According to PBE, with faces that PET-OMat relaxed and DFT didn't, BrFe2Y2 [#187] (face: (0 0 1)) has a nanoparticle formation energy at a size of 5 nm, from slabs relaxed only with a machine-learned interatomic potential of -0.506 eV per atom.